Within r2SCAN meta-GGA, Ga<sub>5</sub>PdZr in P4/mmm is found to have a minimum palladium–gallium bond distance d<sub>min</sub> of 2.55 Å, a shortest Ga–Ga bond length of 2.78 Å and a minimum zirconium–gallium bond distance d<sub>min</sub> of 2.87 Å.
Within r2SCAN meta-GGA, Ni<sub>2</sub>Y<sub>2</sub>Si in C2/c is found to have an ε″ (interband, 3 eV) of 11 and an ε″ (interband, 5 eV) of 7.0.